Simulation summary

AlCu in #59, (001) face, film thickness 20.7 Å | DFT-PBE | average nearest-neighbor distance: 2.556 angstrom | film thickness (nucleus to nucleus): 19.30 angstrom | smallest interatomic separation: 2.526 angstrom
t-LaNbO₄, (001) face, film thickness 5.7 Å | DFT-PBEsol | average nearest-neighbor distance: 1.940 angstrom | film thickness (nucleus to nucleus): 4.589 angstrom | smallest interatomic separation: 1.823 angstrom
ordered Al₀.₅Ga₀.₅N in #156, (112̄0) face, film thickness 7.9 Å | DFT-PBE | average nearest-neighbor distance: 1.871 angstrom | film thickness (nucleus to nucleus): 6.463 angstrom | smallest interatomic separation: 1.802 angstrom
B20 CoGe in P213, (001) surface, 9.1 Å film | DFT-PBEsol | average nearest-neighbor distance: 2.342 angstrom | film thickness (nucleus to nucleus): 7.753 angstrom | smallest interatomic separation: 2.299 angstrom
ordered BiSbS₁.₅Te₁.₅ in #12, two-dimensional structure, 2L | PBE+D3(BJ) | average nearest-neighbor distance: 2.827 angstrom | thickness d from the bottommost to the topmost atom: 17.14 angstrom | mean interlayer spacing ⟨d⟩: 9.802 angstrom
ordered Hf₀.₅Ti₀.₅N in #187, (112̄0) face, film thickness 9.0 Å | DFT (LDA) | average nearest-neighbor distance: 2.066 angstrom | film thickness (nucleus to nucleus): 7.573 angstrom | smallest interatomic separation: 1.945 angstrom
Ge₃SSeTe in #156, (112̄0) face, film thickness 9.9 Å | DFT-PBEsol | average nearest-neighbor distance: 2.520 angstrom | film thickness (nucleus to nucleus): 8.230 angstrom | smallest interatomic separation: 2.299 angstrom
WTiO₄ in #31, (100) face, film thickness 5.7 Å | DFT-r2SCAN | average nearest-neighbor distance: 1.849 angstrom | film thickness (nucleus to nucleus): 4.670 angstrom | smallest interatomic separation: 1.767 angstrom
TiSnS₄ in #74, (110) face, film thickness 7.5 Å | DFT-PBEsol | average nearest-neighbor distance: 2.382 angstrom | film thickness (nucleus to nucleus): 5.691 angstrom | smallest interatomic separation: 2.313 angstrom
Cs₂TeI₆ in #225, (111) face, film thickness 13.4 Å | DFT-PBEsol | average nearest-neighbor distance: 3.165 angstrom | film thickness (nucleus to nucleus): 10.07 angstrom | smallest interatomic separation: 2.924 angstrom
ordered Al₀.₅Ga₀.₅Te₀.₂₅Se₀.₂₅S₀.₅, two-dimensional structure | DFT-r2SCAN | average nearest-neighbor distance: 2.408 angstrom | thickness d from the bottommost to the topmost atom: 4.885 angstrom | a-axis lattice constant: 3.760 angstrom | b: 6.500 angstrom | mean nearest-neighbour (NN) distance of gallium for a coordination number of 4: 2.500 angstrom | mean nearest-neighbour (NN) distance of aluminum for a coordination number of 4: 2.424 angstrom
KLaPdO₃ in #12, (100) face, film thickness 6.5 Å | DFT-PBE | average nearest-neighbor distance: 2.270 angstrom | film thickness (nucleus to nucleus): 4.145 angstrom | smallest interatomic separation: 2.020 angstrom
ordered Sn₀.₅Ge₀.₅Se₀.₂₅Te₀.₇₅ in #6, two-dimensional structure, 1-layer slab | rev-vdW-DF2 | average nearest-neighbor distance: 2.791 angstrom | thickness d from the bottommost to the topmost atom: 8.843 angstrom | a-axis lattice constant: 4.300 angstrom | b: 4.514 angstrom
Cs in P63/mmc, (0001) surface, 17.6 Å film | DFT-PBE | average nearest-neighbor distance: 5.449 angstrom | film thickness (nucleus to nucleus): 13.23 angstrom | smallest interatomic separation: 5.436 angstrom
NbVP2 in Imm2, (010) surface, 9.9 Å film | DFT-PBE | average nearest-neighbor distance: 2.416 angstrom | film thickness (nucleus to nucleus): 8.274 angstrom | smallest interatomic separation: 2.351 angstrom
ordered Mg₀.₄Zn₀.₆S in #160, (112̄0) face, film thickness 3.9 Å | DFT-PBEsol | average nearest-neighbor distance: 2.274 angstrom | film thickness (nucleus to nucleus): 2.446 angstrom | smallest interatomic separation: 2.226 angstrom
Co2NiAl in I4/mmm, (100) surface, 3.5 Å film | DFT-PBEsol | average nearest-neighbor distance: 2.353 angstrom | film thickness (nucleus to nucleus): 2.180 angstrom | smallest interatomic separation: 2.304 angstrom
ZrTe₅ in #63, two-dimensional structure, 2L | r²SCAN+D3(BJ) | average nearest-neighbor distance: 2.885 angstrom | thickness d from the bottommost to the topmost atom: 12.84 angstrom | mean interlayer spacing ⟨d⟩: 7.422 angstrom
WMoS2Se2 in Pm, sheet, 2 layers | PBE+D3(BJ) | average nearest-neighbor distance: 2.444 angstrom | thickness d from the bottommost to the topmost atom: 9.541 angstrom | mean interlayer spacing ⟨d⟩: 6.189 angstrom
LaCuOSe in #129, (100) face, film thickness 4.1 Å | DFT-PBE | average nearest-neighbor distance: 2.354 angstrom | film thickness (nucleus to nucleus): 3.060 angstrom | smallest interatomic separation: 2.274 angstrom
NiAgIn₃ in #156, (112̄0) face, film thickness 4.6 Å | DFT-PBE | average nearest-neighbor distance: 2.714 angstrom | film thickness (nucleus to nucleus): 2.759 angstrom | smallest interatomic separation: 2.670 angstrom
C14 SrMg₂ in #194, (101̄0) face, film thickness 11.2 Å | DFT-PBE | average nearest-neighbor distance: 3.312 angstrom | film thickness (nucleus to nucleus): 9.348 angstrom | smallest interatomic separation: 3.119 angstrom
omega-phase Zr, (0001) face, film thickness 8.4 Å | DFT-PBE | average nearest-neighbor distance: 2.986 angstrom | film thickness (nucleus to nucleus): 5.923 angstrom | smallest interatomic separation: 2.912 angstrom
VCoSi in #216, (110) face, film thickness 5.7 Å | DFT-r2SCAN | average nearest-neighbor distance: 2.259 angstrom | film thickness (nucleus to nucleus): 3.727 angstrom | smallest interatomic separation: 2.238 angstrom
3R-MoS2 in R3m, sheet, 2 layers | PBE+D3(BJ) | average nearest-neighbor distance: 2.400 angstrom | thickness d from the bottommost to the topmost atom: 9.157 angstrom | mean interlayer spacing ⟨d⟩: 6.025 angstrom
TiAuAg₂ in #123, (110) face, film thickness 9.5 Å | DFT-PBEsol | average nearest-neighbor distance: 2.801 angstrom | film thickness (nucleus to nucleus): 7.698 angstrom | smallest interatomic separation: 2.791 angstrom
AgInBi in #44, (010) face, film thickness 6.3 Å | DFT-PBEsol | average nearest-neighbor distance: 2.990 angstrom | film thickness (nucleus to nucleus): 4.561 angstrom | smallest interatomic separation: 2.856 angstrom
InSe in R3m, sheet, 1 layer | PBE+D3(BJ) | average nearest-neighbor distance: 2.656 angstrom | thickness d from the bottommost to the topmost atom: 5.385 angstrom | a-axis lattice constant: 4.013 angstrom
cubic ZnS, (110) face, film thickness 15.4 Å | DFT-r2SCAN | average nearest-neighbor distance: 2.299 angstrom | film thickness (nucleus to nucleus): 13.59 angstrom | smallest interatomic separation: 2.251 angstrom
ZrSSe in #156, two-dimensional structure, 4L | PBE+D3(BJ) | average nearest-neighbor distance: 2.596 angstrom | thickness d from the bottommost to the topmost atom: 20.74 angstrom | mean interlayer spacing ⟨d⟩: 5.894 angstrom
Li₂AgAlN₂ in #31, (100) face, film thickness 6.4 Å | DFT-PBE (remark: doubtful: the cells may differ in a second way, such as a distortion that only some of them made, so their differences needn't come from the stated change) | average nearest-neighbor distance: 1.925 angstrom | film thickness (nucleus to nucleus): 6.605 angstrom | smallest interatomic separation: 1.809 angstrom
WVS₄ in #59, two-dimensional structure, 1-layer slab | rev-vdW-DF2 | average nearest-neighbor distance: 2.367 angstrom | thickness d from the bottommost to the topmost atom: 3.060 angstrom | a-axis lattice constant: 3.168 angstrom | b: 5.502 angstrom